DFT results

Crystal  System  Theory  Remark  Quadrupole coupling C_Q of ¹¹⁵In [MHz]  Field-gradient asymmetry η
InGaZnO4 quenched into the amorphous state at 3 K ps⁻¹  In atom (with a share of the trapped electrons; neighbours O at 2.21, 2.23, 2.29, 2.33 and 2.60 Å; nearest metal Ga at 2.60 Å; 1.83 Å from the defect) at an O vacancy holding one H (charge -1; as H on metal; the missing O was bonded to 2 In and 1 Ga; nearest metals Ga at 1.5 Å, In at 1.8 Å, In at 2.3 Å, Zn at 3.1 Å and Zn at 3.2 Å)  HSE06 on r2SCAN geometries  such values missed their lab check, which had only other elements; a learned potential made the glass; it may ionize in a larger cell; metals trap two of the electrons, and in HSE06 such forms are almost never as stable as charge +1  -275  0.71